DFT results

[r²SCAN+rVV10] a shorted capacitor of wurtzite Al0.67Sc0.33N (0001) between Si-ended NiSi2(111) electrodes, 8 cation planes thick, ordered alloy with zigzag chains of the rarer cation, fluorite-type NiSi2 strained to fit the film, abrupt single-domain model, planes counted from the interface that the polarization points away from (remark: not checked against measurements): N(EF) in cation plane 1 = 0.0048 per eV per cation, N(EF) in cation plane 2 = 0.00068 per eV per cation, N(EF) in cation plane 3 = 7.6e-05 per eV per cation, N(EF) in cation plane 4 = 1.9e-05 per eV per cation, N(EF) in cation plane 5 = 5.9e-05 per eV per cation, N(EF) in cation plane 6 = 0.00029 per eV per cation
[r2SCAN] amorphous gallium-zinc oxide (2:1 Ga:Zn), O atom (bonded to 3 Ga; 2.65 Å from the defect) at an O vacancy holding one H (charge -1; as H on metal; the missing O was bonded to 3 Ga; nearest metals Ga at 1.9 Å, Ga at 1.9 Å, Ga at 2.3 Å, Zn at 3.2 Å and Ga at 3.3 Å) (remark: not checked against measurements; a learned potential made the glass; metals trap two of the electrons, and in HSE06 such forms are almost never as stable as charge +1; without the cell's charged background, about 0.2 eV higher per unit of positive charge; with the core hole its sign may differ): initial-state chemical shift of the O 1s binding energy from its mean in the defect-free film = 0.14 eV, initial-state ΔBE(O 1s) vs. the same atom without the defect = -0.13 eV
[PBE0-D3(BJ) on r²SCAN+rVV10 geometries] amorphous InGaZnO4, reaction Ga-O + HF → Ga-F + H-O of one molecule with one Ga-O bond, at one 1.92 Å bond picked as typical, with the attacked Ga bonded to 5 O, and the leaving O to 1 Ga, 2 Zn and 1 In at angles of 102°, 105° and 109° to the bond (remark: the same calculation in r2SCAN+rVV10 missed its lab check on reaction energies; a learned potential made the glass; other bonds change too; the search is unsure in glasses with a metal; the molecule falls apart with no barrier; the attacked bond doesn't fully break; includes a lasting rearrangement of the glass): overall reaction energy from the free gas molecule and guest-free glass to the product (negative if downhill) = -0.44 eV
[optB88-vdW//rev-vdW-DF2] adsorbed layer of I atoms on Si-terminated tetragonal WSi2(112), 1.24 nm² of surface per periodic cell (remark: not checked against measurements; the surface itself rearranges): E_f per adsorbate at 5.6 nm⁻² (average, referenced to I2(g)) = -1.44 eV, E_f per adsorbate at 6.4 nm⁻² (average, referenced to I2(g)) = -1.31 eV, E_f per adsorbate at 7.2 nm⁻² (average, referenced to I2(g)) = -1.22 eV, E_f per adsorbate at 8.0 nm⁻² (average, referenced to I2(g)) = -1.10 eV, E_f per adsorbate at 8.8 nm⁻² (average, referenced to I2(g)) = -0.89 eV, E_f per adsorbate at 9.6 nm⁻² (average, referenced to I2(g)) = -0.72 eV
[r²SCAN+rVV10 on rev-vdW-DF2 geometries] pristine (0001) facet of Co, ordered monolayer of the sulfonic acid C8H18O3S (R-SO3H → RSO3* + ½ H2, R = octyl), Γ = 3.17 molecules nm⁻², 1/cell (remark: not checked against measurements): grafting energy per molecule from the vapour onto the ungrafted surface (favourable when negative) = -1.92 eV, work function of the bare surface = 5.14 eV
[HSE06 on r²SCAN geometries] amorphous 3:2:1 indium-gallium-zinc oxide, Ga atom (bonded to 4 O; 3.39 Å from the defect) at an O vacancy (charge 0; the missing O was bonded to 2 In and 1 Ga; nearest metals In at 1.7 Å, In at 1.8 Å, Ga at 2.4 Å, In at 3.0 Å and Ga at 3.4 Å) (remark: such values missed their lab check; a learned potential made the glass): nuclear quadrupole coupling constant C_Q of ⁷¹Ga = 15.7 MHz
[HSE06-D3(BJ)//r²SCAN+rVV10] β-ZrF4(100), reaction Zr* + 4 F* + 4 Si(CH3)3(OCH3)(g) → Zr vacancy + Zr(OCH3)4(g) + 4 SiF(CH3)3(g) at a top Zr atom (originally bonded to 6 F), 1.54 nm² cell (remark: r2SCAN+rVV10 missed its lab check on which materials etch): overall energy of reaction per atom etched = 2.80 eV
[transition-state theory on rev-vdW-DF2//r²SCAN+rVV10] clean (110) surface of tungsten, reaction Zr(NMe2)4 → Zr(NMe2)3* + NMe2* (Zr(NMe2)4 = tetrakis(dimethylamido)zirconium) at a full inhibitor layer of acetylacetone (enol) (bound by Hacac → C5H7O2* + ½ H2; 2.7 per nm²), cell footprint 1.48 nm², gas pressure set to 10 Pa (remark: not checked against measurements; from a constrained structure, not a true saddle; the inhibitors move aside, over an unknown barrier; the product can fall back, so it assumes a further step that takes 1 s; with estimated vibrations): log10 of the net rate per site in s⁻¹ at 150 °C, ignoring competing reactions = -37.5, log10 of the net rate per site in s⁻¹ at 250 °C, ignoring competing reactions = -34.3, log10 of the net rate per site in s⁻¹ at 350 °C, ignoring competing reactions = -32.1
[rev-vdW-DF2] Sn(NMe2)4 adsorbed on bare Mo(110), intact molecule, surface coverage 0.89 nm^-2 (remark: at best metastable, as a reacted form is lower in r2SCAN+rVV10): shortest bond length between an N atom of the adsorbate and an Mo atom of the surface = 2.22 angstrom
[RPBE ΔSCF on r²SCAN+rVV10 geometries] pristine iridium (111) substrate, F atom (bonded to Ir of the surface) of adsorbed atomic F, adsorbed at a surface density of 0.98 × 10¹⁴ per cm² (remark: not checked against measurements): F 1s binding energy shift relative to F bonded to H in gas-phase HF (work function of the adsorbate-free surface added) = -7.07 eV
[ωB97M-V/C-PCM//B3LYP-D4] H3PO4-promoted Si–N hydrolysis of SiH2(NH2)-NHSiH3 (H-rich nitride/polysilazane cluster model) in water, 1 M etchant, 3 more waters treated explicitly, associative channel (remark: this method missed its lab check; probably overstates the barrier, as another protonated group would leave first; ωB97M-V's Si-N barriers are far below those from measured etch rates): Gibbs free energy of activation ΔG‡ at 25 °C for the greatest climb from the reactants or any previously reached minimum = 35.3 kJ mol⁻¹, base-10 logarithm of the per-bond Eyring rate in s⁻¹ at 25 °C and an etchant concentration of 1 mol L⁻¹ = 6.6
[PBE0-D3(BJ)//ωB97X-D3(BJ)] gas-phase dissociative ionization e⁻ + SiMe3(NC4H8) → SiMe2(NC4H8)⁺ + CH3 + 2 e⁻, ligand: pyrrolidino (remark: not checked against measurements): thermodynamic threshold energy at 0 K = 9.05 eV
[r2SCAN] non-polar orthorhombic (Pbcn) Hf0.75Zr0.25O2, stress-free, one quasi-random Hf24Zr8O64 cell (remark: not checked against measurements): ΔE vs. Pca2_1 = 33.6 meV per formula unit
[transition-state theory on ωB97M-V//r²SCAN+rVV10] amorphous Ta2O5 (4.7 OH/nm²) after the reaction Mo(CO)6 → Mo(CO)5* + CO, reaction Mo(CO)5* + H2 → Mo(CO)5(H2) (which leaves the surface), cell footprint 1.27 nm², gas pressure set to 10 Pa (remark: not checked against measurements; one patch of a glass that a learned potential made; the slab has a lower form): log10 of the net rate per site in s⁻¹ at 150 °C, ignoring competing reactions = -2.2, log10 of the net rate per site in s⁻¹ at 250 °C, ignoring competing reactions = -0.8, log10 of the net rate per site in s⁻¹ at 350 °C, ignoring competing reactions = 0.2, log10 of the net rate per site in s⁻¹ at 450 °C, ignoring competing reactions = 0.9
[r²SCAN ΔSCF on r²SCAN+rVV10 geometries] pristine NiSi(010) in the Pnma setting with b as the smallest lattice parameter, F atom (bonded to Si of the surface; one of 3 alike) of reacted SF6 (split into F3S (on Ni) and 3 × F (on Si)), adsorbed at a surface density of 0.89 × 10¹⁴ per cm² (remark: not checked against measurements; the thin slab distorts; the surface is metastable, as it has a lower form; other products may be lower): F 1s binding energy shift relative to F bonded to S in gas-phase SF6 (work function of the adsorbate-free surface added) = -5.12 eV, initial-state part of BE(F 1s) + Φ(adsorbate-free surface) − BE(1s of S-bonded F in SF6 gas) = -2.01 eV, F 1s final-state shift (screening part only) vs. S-bonded F in SF6(g), after adding the adsorbate-free surface work function = -3.11 eV
[r²SCAN-D4//ωB97X-D3(BJ)] ionizing collision of an electron with a free TaOF2 molecule producing TaOF + F⁺ + 2e (remark: not checked against measurements): thermodynamic threshold energy at 0 K = 24.34 eV
[rev-vdW-DF2//r²SCAN+rVV10] clean (0001) surface of ruthenium, MoCl5 adsorbed on a full inhibitor layer of pyridine (bound by pyridine → pyridine*; 2.5 per nm²), cell footprint 1.57 nm² (remark: not checked against measurements): E_ads of the molecule (negative = bound) = -1.60 eV
[HSE06 on r²SCAN geometries] amorphous indium-gallium oxide (1:5 In:Ga), O atom (bonded to 3 Ga; 3.97 Å from the defect) at an O vacancy holding one H (charge -1; as H on metal; the missing O was bonded to 1 In and 3 Ga; nearest metals Ga at 1.5 Å, Ga at 2.1 Å, Ga at 2.1 Å, In at 2.3 Å and In at 3.5 Å) (remark: such values missed their lab check; a learned potential made the glass; metals trap two of the electrons, and in HSE06 such forms are almost never as stable as charge +1): C_Q (e²qQ/h) of ¹⁷O = 5.68 MHz
[r²SCAN+rVV10//rev-vdW-DF2] CH3CH* → CH2CH* + H* on Rh(211) (remark: the same calculation in rev-vdW-DF2 missed its lab check; the slab's lower magnetic state isn't used): ETS − EIS, with the adsorbed reactant as initial state = 0.29 eV
[ωB97X-D3(BJ)] gas-phase reaction HfCpCl3 + Si(OCH3)(OSiH3)3 → Hf(CH3O)CpCl2 + SiCl(OSiH3)3, second reactant: a molecular model of a methoxy group; surface modeled: silica: reacting Hf-Cl bond length in reactant 1 = 2.35 angstrom, BO_Mayer(Hf–Cl) of the reacting bond in reactant 1 = 1.10, Hirshfeld charge of Hf in the first reactant = 0.56 e, Si–O bond length (reacting bond, second reactant) = 1.62 angstrom, Mayer bond index for the Si-O bond that reacts in the second reactant = 1.24, q_Hirshfeld(Si) at the reaction site in reactant 2 = 0.6 e
[B2GP-PLYP-D3(BJ)//ωB97X-D3(BJ)] fragmentation of PdBr into palladium and bromine atoms in the vapor phase (remark: not checked against measurements; includes a large, rough spin-orbit shift): bond dissociation energy at 0 K = 2.33 eV
[HSE06] c-indium oxide, interstitial H atom paired with a vacant In site (H_i–Va_In), charge -1, spin 1/2, on the In site with 6 O at a mean 2.19 Å, about C1 symmetry, nucleus: O with 1 H at 2.05 Å and 3 In at 2.14 to 2.15 Å, 2.98 Å from the atom with the most spin (remark: this charge is never the stable one): p contribution to the site's PAW-sphere spin magnetisation = 0.022 electrons
[PBEsol on r²SCAN geometries] sandwich of non-crystalline HfO2 between TiN(001) slabs (oxygen content raised by 5.2 atoms per nm²), O vacancy (4.2 Å into the amorphous HfO2 from the electrode's outer plane; nearest its centre are O at 0.2 Å, Hf at 1.9 Å and Hf at 2.1 Å) in a stack (remark: atoms' shifts narrowly missed their lab check; one small model of the interface; the stack has a lower, rebuilt form; includes a wider rearrangement of the stack; atoms move off their sites; the defect has rebonded away from its first site): defect-induced O 1s BE shift without final-state effects (one atom 2.6 Å from the defect center, lower signed value of the 2 site types there) = 0.09 eV, initial-state O 1s core-electron binding energy shift (ΔCEBE) induced by the defect on one atom lying 2.6 Å from its centre, the higher in value of 2 classes at that radius = 0.86 eV, initial-state Hf 4f XPS shift produced by the defect at a single atomic site 2.6 Å from its center = 0.44 eV, initial-state O 1s XPS shift produced by the defect at a single atomic site 2.7 Å from its center = 0.29 eV, defect-induced O 1s BE shift without final-state effects (one atom 2.9 Å from the defect center, lower signed value of the 2 site types there) = 0.18 eV, initial-state O 1s core-electron binding energy shift (ΔCEBE) induced by the defect on one atom lying 2.9 Å from its centre, the higher in value of 2 classes at that radius = 0.26 eV
[RPBE] Σ51 (117)[1-10] symmetric tilt grain boundary in rock-salt HfN (remark: not checked against measurements; the cut leaves faces that lie above the crystal's plain ones; may depend on the cell's size): W_sep = 1.97 J/m2